Simulation summary

Calculations on Mg3TaAu4 (P4/mmm) with DFT-HSE06 yield a ΔH$_{f}$ of -0.41 eV atom⁻¹.